{"formula": "Ag7In", "sg": "Fm-3m, no. 225", "xc": "GGA-PBEsol", "lowest optical phonon at the zone centre (negative if imaginary) [cm⁻¹]": 69.94, "electron-phonon coupling constant λ": 0.184, "electrons' mean free path at 300 K [nm]": 29.47}
{"formula": "TiAgZn", "sg": "P-6m2, no. 187", "xc": "r²SCAN", "lowest optical phonon at the zone centre (negative if imaginary) [cm⁻¹]": 52.48}
{"formula": "CoIrGe2", "sg": "Pmn2_1, no. 31", "xc": "PET-MAD-S 1.6 (machine-learned potential)", "lowest optical phonon at the zone centre (negative if imaginary) [cm⁻¹]": 88.94}
{"formula": "Y2Sc2AlN5", "sg": "R3m, no. 160", "xc": "CAM-B3LYP+SOC", "lowest optical phonon at the zone centre (negative if imaginary) [cm⁻¹]": 104.0}